DFT results

| formula | system | method | remark | result |
|---|---|---|---|---|
| free-standing (001) slab of polar orthorhombic (Pca21) Hf0.5Zr0.5O2 with 3 cation layers | adsorbed OH⁻/H⁺ pairs at 1 per 26 Å² (anion on the positive face, cation on the negative), alternately stacked Hf and Zr planes, polar direction parallel to c | one-shot HSE06 on r2SCAN+rVV10 orbitals and geometries | not checked against measurements; sensitive to the arrangement of H; the k-mesh can miss a band edge | E_vac − E_CBM(bulk) at the positive polar face 1.88 eV; electron affinity (EA) based on the bulk conduction band edge, on the face with negative polarisation charge 2.17 eV |
| freestanding ZrO2 membrane with (110) faces and 6 cation layers, derived from the tetragonal P42/nmc polymorph | 2 adsorbed HCl per face per 26 Å² surface unit cell, indices based on a 3.6 × 3.6 × 5.2 Å unit cell | one-shot HSE06 on r2SCAN+rVV10 orbitals and geometries | not checked against measurements; it may have no barrier to the lower form; sensitive to the arrangement of H; only metastable; the k-mesh can miss a band edge | bulk-referenced electron affinity (average of the two surfaces) 3.90 eV |
| unsupported (100) nanosheet comprising 6 cationic layers of orthorhombic Pbcn-HfO2 | each surface loses 1 O per 30 Å² cell and gains 2 F per O lost, hkl referred to a 4.9 × 5.7 × 5.2 Å cell | r2SCAN+rVV10 | not checked against measurements; the k-mesh can miss a band edge | bulk-referenced electron affinity (average of the two surfaces) 3.48 eV |